DFT results

Calculations on the (001) surface plane of tetragonal La3ScSe (lanthanum scandium selenide) [No. 129] with r²SCAN+rVV10 yield a surface energy of 0.7 J/m2.
Calculations on the (031) surface plane of orthorhombic Li3Ti3V5Co8Si8 [No. 25] (spin polarisation off) with r²SCAN (remark: may be polar) yield a surface energy of 2.5 J/m2.
With r²SCAN, we obtain for the (001) surface plane of monoclinic MgZnAlO2(BO3) [No. 10] a surface energy of 2.3 J/m2.
With r²SCAN, we obtain for the (110) surface plane of cubic intermetallic FeIrSn [No. 216] a surface energy of 1.6 J/m2.
Calculations on the (213) surface of CsAg7Bi8F32 [I4/mmm] with r²SCAN (remark: perhaps lowered by a distortion) yield a surface energy of 0.3 J/m2.
With r²SCAN+rVV10, we obtain for the (301) surface plane of tetragonal KInTe2 (potassium indium telluride) [No. 140] a surface energy of 0.4 J/m2.
With r²SCAN, we obtain for the (011) surface plane of monoclinic LiLu2BiO6 (lithium lutetium bismuth oxide) [No. 14] a surface energy of 1.1 J/m2.
Calculations on the (201) surface plane of monoclinic SnTe3 (tin telluride) [No. 12] with r²SCAN+rVV10 yield a surface energy of 0.2 J/m2.